{"formula": "As1 Ni1 O6 Sb1", "sg": "P-31c, No. 163", "xc": "r2SCAN+U", "3d orbital population per Ni atom (occupied states)": 8.2, "VBM-referenced center of mass of the occupied Ni 3d partial DOS [eV]": -2.55, "5s orbital population per Sb atom (occupied states)": 0.7, "VBM-referenced center of mass of the occupied Sb 5s partial DOS [eV]": -8.26, "5p orbital population per Sb atom (occupied states)": 1.1, "VBM-referenced center of mass of the occupied Sb 5p partial DOS [eV]": -4.86}